Formula	System	Method	Remark	Adsorption energy (negative if bound) [eV]
Si(nPr)(OMe)3 adsorbed on Mo(110), with half a layer of O in threefold hollows (2×1)	associative (non-dissociative) adsorption at 0.55 nm⁻²	r2SCAN+rVV10	not checked against measurements	-1.79
aniline adsorbed on amorphous Si3N4 with 4.3 NH2 and 4.3 NH per nm²	associative (non-dissociative) adsorption at 0.86 nm⁻²	RPBE-D3//r2SCAN+rVV10	not checked against measurements; one small patch, and a learned potential made the glass; the surface is metastable, as it has a lower form	-0.92
InMe3 adsorbed on GaN(0001), with OH on three in four of the top Ga atoms and H2O on the rest	coverage 0.95 per nm², intact	ωB97M-V//r2SCAN+rVV10	not checked against measurements; the slab has an unscreened polarization field; the surface is metastable, as it has a lower form; a bond of the surface opens	-0.92
acetylacetone (enol) adsorbed on TiN(111), with a full layer of NH in the places of the next N	coverage 1.08 per nm², intact	rev-vdW-DF2	not checked against measurements; an idealized termination	-0.53